Computed values

alpha-quartz GeO2 (P3121), N on O's site next to interstitial H, charge 0, C1 symmetry / r2SCAN / H···O distance from the defect H atom to the nearest acceptor it points toward: 2.242 Å / N-H bond distance at the defect site: 1.022 Å / total spin moment m_spin: 0 μB
HfO2 (Pca21), strontium–hydrogen defect pair (Sr(Hf)–H(i)), charge -1, C1 symmetry, atom: the defect's H, with 1 O, 1 Sr and 1 Hf as neighbours / r2SCAN (remark: the structure may be metastable in r2SCAN) / H...O separation to the closest acceptor toward which the O-H bond is directed: 2.08 Å / R(O···O) to the nearest acceptor faced by the O–H group: 2.93 Å / O-H···O angle to the nearest acceptor that the O-H bond points toward: 146 degrees